| Compound | Symmetry | Case | Method | Remark | Result |
|---|---|---|---|---|---|
| Ru(CO)<sub>5</sub>(ads) on RuAl(100) (Al-term., 5.0 C<sub>2</sub>H<sub>5</sub>/nm² preadsorbed) | - | lateral cell area: 1.61 nm² | rev-vdW-DF2 | this method missed its lab check on clean surfaces | adsorption energy (negative values indicate binding) -0.69 eV; ΔE<sub>ads</sub> relative to the clean surface (positive = weaker adsorption) 1.48 eV |
| tetragonal ordered Ga<sub>0.5</sub>Al<sub>0.5</sub>Sb | P-4m2 | Sn on the Sb site, ordered phase of the alloy | HSE06 | - | shortest Sn–Al bond length, q = 0 2.62 Å; off-center displacement of Sn (charge state 0) 0.06 Å |
| N at the coincidence interface of Cu(111) with N-terminated wurtzite AlN(000-1) | - | area per solute 0.72 nm², supercell with 13:9 surface cells, rotation angle 13.9°, in-plane strains in AlN of -2.2% and -2.2% | RPBE | the same calculation in r2SCAN missed its lab check; an idealized interface, with no sites tried inside the AlN; the cell's two interfaces act on each other across the thin layer; the fracture surfaces are metastable; the conductor would break within itself first; includes a transfer of charge that parted faces wouldn't have | change in Griffith work of interfacial separation per solute atom (Rice-Wang, negative if embrittling), solute on the AlN fracture surface -2.40 eV |
| ZnO(0001) (wurtzite, hydroxylated, 5.6 bridging OH/nm²) | - | C atom (in C4H10AlO; bonded to 3 H and Al) of the adsorbed product of the step O-H* + AlMe2(OiPr) → O-AlMe(OiPr)* + CH4, adsorbed at a surface density of 0.92 × 10¹⁴ per cm² | r²SCAN+rVV10 | the slab has an unscreened polarization field; the product may have lower forms | shortest C–H bond length 1.09 Å; largest bond length d(C–H) 1.10 Å; length of the C–Al bond 1.96 Å; z − z(top heavy atom of the adsorbate-free surface) 3.1 Å |
| zinc-blende GaP | - | H interstitial adjacent to Zn on the Ga site, charge -1, spin 1/2, about Cs symmetry, nucleus: Ga with 4 P at 2.37 to 2.58 Å, with the most spin | PBEsol on HSE06 geometries | this charge is never the stable one | net unpaired spin inside the atomic Voronoi polyhedron 0.225 electrons |
| ordered Hf<sub>0.5</sub>Zr<sub>0.5</sub>O<sub>2</sub> | Pc | N interstitial, spin state with total moment 0 μB for defect charge +3 and 1 μB for defect charge +2, metastable form of the defect at charge +2 | DD-r²SCAN | the carrier changes its orbital on the way; one vibration describes it poorly; the host also self-traps holes; such barriers missed their lab check, and real ones can be far lower | classical activation energy for hole capture at charge +2, from the CC diagram 0.01 eV |
| diamond cubic Si | Fd-3m | S on Si's site next to interstitial Ni, charge +1, spin 1/2, about C1 symmetry, nucleus: Si with 1 S at 2.32 Å and 3 Si at 2.34 to 2.37 Å, 4.21 Å from the atom with the most spin | PBEsol on HSE06 geometries | - | net unpaired spin inside the atomic Voronoi polyhedron 0.053 electrons |
| hydroxylated α-cristobalite SiO<sub>2</sub>(101) (single silanols, 4.9 OH/nm²) | - | band of the antisymmetric N-C stretch of CH3 bonded to N (the higher in wavenumber of 2 such; 2 modes per cell) at the reacting site after the step O-H* + HfCp(NMe2)3 → O-Hf(NMe2)3* + CpH, A<sub>cell</sub> = 1.6 nm² | r²SCAN+rVV10 | such values missed their lab check in r2SCAN+rVV10; the product may have lower forms | intensity-weighted average harmonic wavenumber 1171 cm^-1 |